Calculated properties

| Formula | Symmetry | Method | Reflectance (450 nm) [%] | Reflectance (550 nm) [%] | Reflectance (633 nm) [%] | Reflectance (650 nm) [%] |
|---|---|---|---|---|---|---|
| YAuIn5 | P4/mmm | DFT (r2SCAN) | 64 | 69 | 69 | 69 |
| La2Zn3Sn3 | Pmmm | DFT (r2SCAN) | 66 | 69 | 69 | 69 |
| trigonal YAgAu2Al2 | #164 | DFT (r2SCAN) | 48 | 54 | 68 | 69 |
| cubic niobium monoxide (NbO) | #221 | DFT (r2SCAN) | 47 | 59 | 55 | 56 |